* amorphous In2O3 (a-In2O3), O atom (bonded to 4 In at 2.10 to 2.30 Å) (the lower in coupling of 2 such), pristine structure from quench run 5: HSE06 on r2SCAN geometries (remark: such values missed their lab check; a learned potential made the glass; the sign means little, as η is near 1) C_Q (e²qQ/h) of ¹⁷O -2.17 MHz
* amorphous indium zinc oxide with an atomic In:Zn ratio of 1:1, O atom (bonded to 3 In and 1 Zn; 3.81 Å from the defect) at an O vacancy (charge +2; the missing O was bonded to 2 In and 2 Zn; nearest metals Zn at 2.1 Å, Zn at 2.2 Å, In at 2.3 Å, In at 2.8 Å and In at 3.3 Å): LAK on r2SCAN geometries (remark: such values missed their lab check; a learned potential made the glass) C_Q (e²qQ/h) of ¹⁷O -1.39 MHz
* 2H-aluminum nitride, Ca_Al-Ti_Al associate, ground-state structure at each charge state q: DD-r2SCAN (remark: its two charges lie on unlike sites or axes; not checked against measurements) charge-state transition level (1+/0) referenced to the VBM 1.09 eV, pressure coefficient of ε(+1/0) − EV 0 meV/GPa, rate of change with pressure of EC − ET for the (+1/0) level 44 meV/GPa
* non-crystalline HfO2 layer over a non-crystalline In2O3 underlayer, O atom (bonded to 2 In at 2.06 to 2.32 Å and 1 Hf at 2.21 Å; 2.3 Å from the defect's centre; 1.2 Å into the amorphous In2O3 from the interface) at an O vacancy with 2 N in place of 2 O beside it (charge +2; 0.6 Å into the amorphous In2O3 from the interface) in a stack: r2SCAN ΔSCF on HSE06 geometries (remark: atoms' shifts narrowly missed their lab check; one small model of the interface; includes a wider rearrangement of the stack) O 1s core-level shift (CLS) referenced to the same atom in the defect-free cell -0.08 eV